Calculated properties

transition-state theory on rev-vdW-DF2//r2SCAN+rVV10 run on bare TiN(100), reaction [C4H9O3P]H* + MoOCl4 → [C4H9O3P]MoOCl3* + HCl at a full inhibitor layer of butylphosphonic acid (bound by BuPO3H2 → PC4H10O3* + ½ H2; 5.6 per nm²), less one molecule per cell,, 1.78 nm² cell, gas at 10 Pa (remark: not checked against measurements; each molecule is taken to wait as the bound ion; with estimated vibrations) finished: lg(k_rev/s⁻¹), T = 400 °C = 3.5, decadic logarithm of the reaction probability per incident molecule at 400 °C = -9.1
transition-state theory on r2SCAN+rVV10 run on W(110) (clean surface), reaction SiH2(NEt2)2 → SiH(NEt2)2* + H* (SiH2(NEt2)2 = bis(diethylamino)silane), 1.13 nm² cell, gas at 10 Pa (remark: this method missed its lab check on sticking probabilities) finished: lg(k_rev/s⁻¹), T = 250 °C = 9.8, decadic logarithm of the reaction probability per incident molecule at 250 °C = 0.0
transition-state theory on HSE06-D3(BJ)//r2SCAN+rVV10 run on amorphous Si3N4 with 4.3×10¹⁴ cm⁻² NH2 and 4.3×10¹⁴ cm⁻² NH, reaction N-H* + SiMe3Cl → N-SiMe3* + HCl (SiMe3Cl = chlorotrimethylsilane), 1.16 nm² cell, gas at 10 Pa (remark: r2SCAN+rVV10 missed its lab check on sticking probabilities; its edge-sharing tetrahedra may be unusually reactive; one patch of a glass that a learned potential made; the adsorbed by-product has given its proton to another atom; the slab has a lower form) finished: lg(k_rev/s⁻¹), T = 250 °C = 0.9
transition-state theory on rev-vdW-DF2//r2SCAN+rVV10 run on Ru(0001) (clean surface), reaction HfCp2Me2 → Hf(C5H5)Me2* + C5H5* (HfCp2Me2 = bis(cyclopentadienyl)dimethylhafnium), 1.01 nm² cell, gas at 10 Pa (remark: this method missed its lab check on sticking probabilities; a higher saddle may lie on the way) finished: lg(k_rev/s⁻¹), T = 250 °C = -2.0, decadic logarithm of the reaction probability per incident molecule at 250 °C = 0.0